Computed values

Within PET-OMat-S (machine-learned potential), PtNi$_4$Zn$_5$ (space group C2/m) ([100] axis strained uniaxially by -1.5%) is found to have an energy relative to the unstrained structure of 0.931 meV per atom and a uniaxial stress σ (positive in tension) of -1.524 GPa.
Within GGA-PBEsol, Mo$_9$PtCoCu (space group P4mm) is found to have a heat of formation of 0.1 eV atom⁻¹.
ordered In$_{0.5}$Al$_{0.5}$N (space group R3m) (at 6 GPa) was studied in PBE0@PBE, where its theoretical VBM–CBM gap equals 2.7 eV. As measured, In0.5Al0.5N (alloy, wurtzite, P63mc) has an optical gap of 2.56 eV (film, sputtered on sapphire, degenerate n-type 10^20-10^21 cm-3, Burstein-Moss shifted).
Within r2SCAN0, CaMgCl4 (space group C2/m) (+1% uniaxial strain along [010]) is found to have a theoretical VBM–CBM gap of 7.6 eV.